crystal & space group & theory & volume [Å³ per atom] \\
\hline
orthorhombic BaTeSeS & Pmm2, #25 & r2SCAN & 30.3 \\